Calculated properties

PBE predicts that hexagonal PrVSi3 (P63/mmc) has a formation energy of -0.54 eV per atom.